Calculated properties

Crystal, Space group, System, Method, Remark, Result
monoclinic TiMo3S6Se2, #8, "ultrathin sheet, 1-layer", PBE+D3(BJ), -, E_form -0.84 eV per atom
Cs2PtH6, Fm-3m, -, HSE06@PBE, -, calculated band gap Eg 4.84 eV
monoclinic HfSSe, #10, -, PBE+D3(BJ), -, calculated band gap Eg 0.39 eV
trigonal BaCaRe2H18, #164, -, DFT (PBE), doubtful: the cell and its end members may not have kept one structure, "energy of mixing ΔE_mix (reference states: CaReH9 and BaReH9, both in space group P63/mmc) 3.513 meV atom⁻¹"